DFT results

| compound | system | functional | remark | initial-state chemical shift of the Ga 1s binding energy from its mean in the defect-free film [eV] | defect-induced initial-state shift in the Ga 1s binding energy of the same atom [eV] |
|---|---|---|---|---|---|
| amorphous Ga-Zn oxide (Ga:Zn = 5:1) | Ga atom (with a share of the trapped electrons; neighbours O at 1.90, 1.91, 2.13 and 2.14 Å; nearest metal Ga at 2.38 Å; 4.44 Å from the defect) at interstitial H (charge -1; as a hydroxyl; nearest metals Ga at 2.3 Å, Ga at 2.4 Å, Ga at 2.6 Å, Ga at 2.7 Å and Zn at 3.1 Å) | r²SCAN | not checked against measurements; a learned potential made the glass; metals trap two of the electrons; without the cell's charged background, about 0.2 eV higher per unit of positive charge; with the core hole its sign may differ | 0.01 | -0.61 |